DFT results

amorphous In-Ga oxide (In:Ga = 1:5), Ga atom (bonded to 4 O at 1.80 to 1.87 Å), defect-free, quenched sample 3 / r2SCAN with semicore states (remark: such values missed their lab check; a learned potential made the glass) / ⁷¹Ga quadrupolar coupling constant C_Q -25.2 MHz